DFT results

We ran vdW-DF-C09 on MnCoAlSi (F-43m) (+0.75% uniaxial strain along [111]) (remark: doubtful) and found that its density of states within about 0.2 eV of the Fermi level is 0.751 states/eV per atom.